Calculated properties

compound; space group; method; calculated band gap [eV]
BiSbSe2S2; Cmc21; HSE06; 1.30